- RuTi in Pm-3m, cubic, Cr impurity, rich limits from the elemental reference phases or the onset of spontaneous vacancy formation, neglecting secondary compound phases: DFT-r2SCAN (remark: this method missed its lab check; this route is in doubt) activation energy for Ru-vacancy-mediated diffusion at equilibrium under Ru-rich conditions, referenced to the most stable site 8.42 eV, equilibrium Ea for Ti-vacancy-assisted diffusion from the ground-state site, Ru-rich 4.76 eV, equilibrium Ea for Ru-vacancy-assisted diffusion from the ground-state site, Ti-rich 5.47 eV, activation energy for Ti-vacancy-mediated diffusion at equilibrium under Ti-rich conditions, referenced to the most stable site 8.60 eV
- Ru2Al3 in I4/mmm, dissolved Fe, rich limits set by the pure elements or spontaneous vacancies, ignoring other compounds: PBEsol on r2SCAN geometries (remark: the same calculation in r2SCAN missed its lab check; this route is in doubt) activation energy for Ru-vacancy-mediated diffusion at equilibrium under Ru-rich conditions, referenced to the most stable site 6.10 eV, equilibrium Ea for Al-vacancy-assisted diffusion from the ground-state site, Ru-rich 2.72 eV, equilibrium Ea for Ru-vacancy-assisted diffusion from the ground-state site, Al-rich 3.69 eV, activation energy for Al-vacancy-mediated diffusion at equilibrium under Al-rich conditions, referenced to the most stable site 5.90 eV
- ruthenium aluminide in Pm-3m, cubic, Zr impurity, rich limits from the elemental reference phases or the onset of spontaneous vacancy formation, neglecting secondary compound phases: optB86b-vdW on r2SCAN geometries (remark: the same calculation in r2SCAN missed its lab check; this route is in doubt) activation energy for Ru-vacancy-mediated diffusion at equilibrium under Ru-rich conditions, referenced to the most stable site 5.52 eV, equilibrium Ea for Al-vacancy-assisted diffusion from the ground-state site, Ru-rich 5.40 eV, equilibrium Ea for Ru-vacancy-assisted diffusion from the ground-state site, Al-rich 2.52 eV, activation energy for Al-vacancy-mediated diffusion at equilibrium under Al-rich conditions, referenced to the most stable site 7.43 eV